a-SiO$_{2}$ with OH coverage of 4.1 nm⁻², surface O atom (bonded to H and Si, and to Hf of the adsorbate; 0.6 Å below the adsorbate-free surface's top heavy atom) beside the adsorbed product of the step O-H* + (O)2Hf(NEtMe)2* → (O)3Hf(NEtMe)* + HNEtMe (earlier: Hf(NEtMe)4 binds at O-H and loses NEtMe as HNEtMe, then the grafted group loses NEtMe as HNEtMe to another O-H), coverage 0.69 per nm² / r2SCAN on r2SCAN+rVV10 geometries (remark: one small patch, and a learned potential made the glass; the surface is metastable, as it has a lower form; the product may have lower forms) / Bader charge of O (ground state): -1.46 e / Bader charge of O (with the core hole, counting its charge): -1.05 e